Simulation summary

Compound; Space group; Theory; Remark; Energy of mixing from GaAl2P3 and InAl2P3 in the Imm2 structure [meV/atom]
InGaAl4P6 (indium gallium aluminum phosphide); No. 8; PBE+D3; doubtful: it includes the strain energy of another functional's geometry; 2.977